Simulation summary

* 4H-SiC (P63mc), Pt at the C position, 4H, C(k) site, neutral charge state: HSE06 (remark: from a small supercell, whose images affect the defect strongly) Pt–Si distance to the 3 nearest Si neighbors 2.25 angstrom, Pt–Si stretching force constant for the 3 nearest Si neighbors 13.2 eV/Å², 4th shortest Pt–Si interatomic distance 2.29 angstrom, Pt–Si stretching force constant for the 4th nearest Si atom 12.7 eV/Å²
* NbCl5 adsorbed on hydroxylated monoclinic HfO2(-111), with 2.3 terminal OH and 2.3 bridging OH per nm², coverage 0.76 per nm², intact: HSE06-D3//r²SCAN+rVV10 (remark: not checked against measurements; a bond of the surface opens) energy of adsorption, negative when adsorption is favorable -3.22 eV
* substitutional N at the O site in amorphous InGaZnO4 quenched at 3 K/ps, on the oxygen site formerly bound to gallium at 1.88 Å, zinc at 2.02 and 2.10 Å and indium at 2.29 Å: DD-PBE0 (remark: a learned potential made the glass; not checked against measurements, and a related check on crystals missed; a single hole may be bound too weakly; one site in one model; includes a lasting rearrangement of the glass) effective correlation energy U_eff -0.61 eV
* zinc-blende InP, Pb at the In position, q = +1, no scattering by free electrons or holes: HSE06 (partly with r²SCAN force constants) + T-matrix and Boltzmann transport (remark: the same calculation in r2SCAN missed its lab check on dopants that give free carriers; the defect's scattering is probably a little low) κph (T = 300 K, n_def = 1 × 10¹⁷ cm⁻³) 71.4 W m-1 K-1, lattice thermal conductivity at 300 K for a defect concentration of 1 × 10¹⁸ cm⁻³ 69.1 W m-1 K-1, lattice thermal conductivity at 300 K for a defect concentration of 1 × 10¹⁹ cm⁻³ 56.1 W m-1 K-1, lattice thermal conductivity (LTC) with 1 × 10^20 defects/cm^3 at T = 300 K 31.4 W m-1 K-1, κ_lat(300 K) at a defect concentration of 1×10²¹ cm⁻³ 13.6 W m-1 K-1
* the C11b MoSi2(110) / 4 atomic planes of rock-salt TiN(001) / C11b MoSi2(110) junction, listed from the bottom up, matched at 6:12:6 surface cells, strained by up to 2.5%, each crystal's close-packed rows turned from the last one's by 3° then 3°: LAK + Landauer transport (remark: the same calculation in r2SCAN missed its lab check on sharp joins of pure metals; an idealized interface; sensitive to the cell, as the crystal has few channels) areal resistance 14.3 fΩ m², mean electron reflectance 59.6 %, areal Landauer conductance 0.04160 ×10¹⁵ S/m²
* beta-Ga2O3 (C2/m), defect pair of a native O interstitial and an interstitial H atom, charge +1, at a 3-fold site of O, C1 symmetry, local vibrational mode: the highest of 4, mainly a stretch of O-H: r²SCAN KE(defect H)/KE(mode) 0.94, mode kinetic energy fraction on O at 1.01 Å from the defect's H 0.06
* MoSi2(10-11) surface reaction (CH3)3CNH2* → (CH3)3CNH* + H* (hexagonal crystal structure, Si-terminated slab): rev-vdW-DF2 breaking N-H bond distance at the TS 1.41 angstrom, absolute value of the transition-state imaginary frequency, frozen slab 1204 1/cm, net adsorbate charge at the transition state from Bader analysis -0.46 e, zero-point energy contribution to the forward activation barrier -0.21 eV
* WF4 adsorbed on W(110): rev-vdW-DF2 (remark: this method missed its lab check on binding energies) ΔG_ads (harmonic approximation, 200 °C, 10 Pa) -2.97 eV, ΔG_ads (harmonic approximation, 300 °C, 10 Pa) -2.69 eV, ΔG_ads (harmonic approximation, 400 °C, 10 Pa) -2.42 eV
* oxygen interstitial (O_i) in amorphous In2O3, at a site where it rests at charge 0 as a peroxide ion, with O bonded to In at 2.13 Å, and O bonded to In at 2.11 Å, In at 2.17 Å, Fermi level at the conduction band minimum, against ½O2: HISS (remark: a learned potential made the glass; not checked against measurements, and a related check on crystals missed; a single hole may be bound too weakly; one site in one model; includes a lasting rearrangement of the glass) charged-state formation energy (q = -1) 0.34 eV
* vacuum-separated ZrO2 (011) slab containing 8 cation planes and constructed from the non-centrosymmetric orthorhombic structure (space group Pca2_1), polarization along c, H2O adsorbed on both sides, 1 per side per 38 Å² surface cell: r²SCAN+rVV10 (remark: not checked against measurements; it may have no barrier to the lower form; sensitive to the arrangement of H; only metastable) vacuum level of the positively polarized surface relative to the negatively polarized surface -1.92 eV
* 5-layer stack of BN in Ab Bc Ca Ac Ba stacking, site letters run upward through the stack, cations lowercase and anions uppercase: optB86b-vdW (remark: not checked against measurements) interlayer gap d between layers 1 and 2 from the bottom, measured between facing atomic planes 3.259 angstrom, interlayer gap d between layers 2 and 3 from the bottom, measured between facing atomic planes 3.251 angstrom, interlayer gap d between layers 3 and 4 from the bottom, measured between facing atomic planes 3.268 angstrom, interlayer gap d between layers 4 and 5 from the bottom, measured between facing atomic planes 3.260 angstrom
* organosilicate glass (SiCOH) with one methyl group to each Si (modelled as Si22C22O33H66), reaction Si-O + H2 → Si-H + H-O of one molecule with one Si-O bond, at one 1.63 Å bond picked as typical, with the attacked Si bonded to 3 O and 1 C, and the leaving O to 2 Si at an angle of 133° to the bond, with the molecule beside it, before it reacts: r²SCAN+rVV10 (remark: the glass is a bond-switching model) Si(attacked)–O(leaving) distance 1.63 angstrom, distance of the molecule's attacking hydrogen atom from the attacked silicon atom 3.71 angstrom, H–H separation between the attacking and transferring atoms of the molecule 0.74 angstrom, distance between the leaving O and the transferred H 2.54 angstrom
* alpha-quartz SiO2 (P3221), interstitial N atom, charge 0, C1 symmetry, local vibrational mode: the only one, mainly a stretch of O-N: HSE06 at r²SCAN's lattice (remark: its lab check passed, but had no case like this; may lie within the host's longitudinal optical band) wave number within the harmonic approximation 1361 1/cm
* reaction Ru(Me-amd)2(CO)2* + O* → Ru(CH3NC(CH2)NCH3)(Me-amd)(CO)2* + OH* on Ru(10-11), Me-amd: N,N'-dimethylacetamidinate: rev-vdW-DF2 (remark: this method puts whole depositions too far uphill) surface reaction energy ΔE, each adsorbate in its own cell 0.06 eV
* gaseous InClBr2, name: dibromochloroindium: r²SCAN-D4//ωB97X-D3(BJ) (remark: not checked against measurements) vertical IE 10.37 eV, adiabatic IE 10.15 eV, electron affinity at the fixed neutral geometry 1.26 eV, EA_ad 2.53 eV, anion VDE 3.39 eV
* bare (001) surface of C54-TiSi2, intact adsorbed ZrCl4, adsorbate coverage of 0.64 per nm²: r²SCAN on r²SCAN+rVV10 geometries (remark: the thin slab distorts; the surface is metastable, as it has a lower form; partly dissociated, with a bond stretched by over 18%) electron work function (EWF) with adsorbate 4.17 eV
* AlSb model cluster Al(OH)2(H2O)-SbH2 at the second transition state of its aluminum–antimony bond scission by H3PO4 in aqueous medium, 3 further explicit waters, etchant at 1 mol/L, a path on which the metal first binds the new group; at this point: Al-Sb breaks: ωB97M-V/SMD//B3LYP-D4 Wiberg bond order between the central Al and the leaving Sb 0.26, intrinsic atomic orbital (IAO) charge on the Al center 1.50 e, IAO-derived partial atomic charge on the Sb being displaced -0.45 e
* NiAl(211) slab (Pm-3m), topmost Al site, optimized 1×1 slab, 16.3 Å thick, cut between layers with spacing d = 1.17 Å, Ni + Al termination at both top and bottom: r²SCAN atomic displacement along the outward surface normal from the bulk-truncated position -0.05 angstrom, lateral displacement relative to the bulk-terminated position 0.08 angstrom, QTAIM atomic charge 1.32 e, d_min(Al-Ni) 2.433 angstrom
* gaseous Fe(CO)3(NMe3)⁻, doublet, anion of: tricarbonyl(trimethylamine)iron: ωB97X-D3(BJ) shortest center-to-ligand Fe-C distance 1.762 angstrom, longest Fe(center)–C(ligand) distance 1.772 angstrom, R_Fe–N 2.138 angstrom, smallest carbon–iron–carbon angle 100 deg, maximum bond angle θ(C-Fe-C) 119 deg, smallest C–Fe–N bond angle 108 deg
* Cl_i defect in amorphous In-Ga-Zn oxide, cation ratio In:Ga:Zn = 1:1:4, charge -1, as a chloride ion, with Cl bonded to Zn at 2.38 Å, Zn at 2.83 Å: r²SCAN (remark: a learned potential made the glass) highest harmonic vibrational frequency of the defect atoms (host fixed) 221 1/cm, q_Bader of that Cl -0.70 e
* amorphous In-Ga-Zn oxide (In:Ga:Zn = 2:1:1), O atom (bonded to 2 In, 1 Ga and 1 Zn; 2.78 Å from the defect) at an O vacancy holding one H (charge +1; as H on metal; the missing O was bonded to 1 In, 1 Ga and 1 Zn; nearest metals Ga at 1.8 Å, In at 2.3 Å, Zn at 2.6 Å, Ga at 3.3 Å and Zn at 3.5 Å): r²SCAN (remark: such values missed their lab check; a learned potential made the glass; the sign means little, as η is near 1) ¹⁷O quadrupole coupling C_Q (eQV_zz/h) -2.22 MHz, asymmetry parameter η of the electric field gradient tensor 0.98
* gaseous BMe2(NCO)⁺, doublet, cation of: (isocyanato)dimethylborane: ωB97X-D3(BJ) Hirshfeld atomic charge of B 0.33 e, Hirshfeld charge on each CH3 ligand 0.25 e, Hirshfeld charge on the isocyanato ligand 0.18 e, Hirshfeld atomic spin population of boron 0.15, spin population (Hirshfeld) of each Me ligand 0.32, Hirshfeld spin population on the isocyanato ligand 0.22
* pristine, atomically flat Al(111) surface of fcc Al, single primitive cell in the surface plane, no lateral supercell: PBEsol + Boltzmann transport (remark: the same calculation in r2SCAN missed its lab check) drift-momentum loss fraction 1 − p on electron scattering (specular = 0) 0.486, surface-scattering contribution to the resistivity–thickness product per surface, thick-film limit 4.34 μΩ cm nm, 1 - p, unrelaxed (0 for a specular surface) 0.485, fully diffuse value of one surface's contribution to (ρ − ρ0)d in a thick film 8.93 μΩ cm nm
* H_i defect in amorphous In-Ga-Zn oxide, cation ratio In:Ga:Zn = 2:2:1, sample-averaged value: HISS + transition-state theory with r²SCAN prefactors (remark: a learned potential made the glass; the activation energy is too high, to judge by measurements) Arrhenius activation energy of the defect diffusivity (q = +1, 100–400 °C) 1.40 eV